Crystal & Symmetry & System & Functional & Remark & Result & expt. \\
\hline
La2SSeH2 & P-3m1 & on the lattice of Y2SSeH2 & GGA-PBEsol & without LO-TO splitting & highest Γ-point phonon frequency 1372 1/cm & - \\
LaRhF₆ & R3̄ & on the lattice of YRhF6 & DSH & - & calculated VBM–CBM gap 8.31 eV & - \\
InGaSTe & P-3m1 & - & PBEsol+D3 & - & elastic stiffness coefficient c44 14.51 GPa; Poisson's ratio ν_H in the Hill approximation 0.272 & - \\
Cu₂SiS₃ & Imm2 & - & HSEsol & doubtful & direction-averaged hole mass m_h (harmonic mean) 0.999 m_e & - \\
rhombohedral KIO₃ & - & - & DD-RSH-CAM & - & calculated minimum direct band gap 5.288 eV & KIO3 (P1): optical gap = 4.02 eV (single crystal, 298 K, optical absorption edge) \\
Ru₂CuAl & P4/mmm & - & HSE & - & near-Fermi-level density of states (DOS, window half-width ≈ 0.2 eV) 0.451 states/eV per atom & - \\
Sr₂IrH₅ & I4mm & +3.6% uniaxial strain along [001] & PET-OMAD-S (machine-learned potential) & without LO-TO splitting & highest Γ-point phonon frequency 1920 1/cm & - \\
W₂VC₂Si & Amm2 & - & HSE & - & near-Fermi-level density of states (DOS, window half-width ≈ 0.2 eV) 0.362 states/eV per atom & - \\
AlNbO4 & P21212 & - & PET-OMAD-S (machine-learned potential) & - & incompressibility 205 GPa & - \\
Ag₄Al & Immm & on the lattice of Mg4Al & optPBE-vdW & - & near-Fermi-level density of states (DOS, window half-width ≈ 0.2 eV) 0.336 states/eV per atom & - \\
ZrHf₂S₂Se₄ & P3m1 & - & PET-OMat-S+D3(BJ) (machine-learned potential) & without LO-TO splitting & highest Γ-point phonon frequency 325 1/cm & - \\
Sc₂HfCu & P4/mmm & -1% uniaxial strain along [001] & BEEF-vdW & without LO-TO splitting & highest Γ-point phonon frequency 184 1/cm & - \\
ordered Cs₀.₂₅Rb₀.₂₅Na₀.₅Br₀.₂₅Cl₀.₇₅ & Cm & - & PBEsol+U & - & m_e* 0.41 m_e & - \\
NiAu₃ & P4/mmm & -1.5% biaxial strain in the (001) plane & MACE-MPA-0 (machine-learned potential) & - & strain-induced change in total energy 1.314 meV per atom; average in-plane stress (tensile positive) -1.006 GPa & - \\
In₂AlN₃ & P6₃mc & - & evGW0@r²SCAN & doubtful: differences from other cells or methods may come from unequal k-meshes, smearings or other settings & calculated minimum direct band gap 1.198 eV & - \\
Ti₂Ru₃Bi₂ & R3m & - & GGA-PBEsol & - & elastic stiffness coefficient c33 257.8 GPa; elastic stiffness coefficient c44 65.69 GPa; Poisson's ratio ν_H in the Hill approximation 0.326; polycrystalline longitudinal elastic wave velocity v_l 4.882 km s⁻¹; S-wave velocity of the polycrystalline material 2.483 km s⁻¹; Θ_D (elastic) 319.2 K & - \\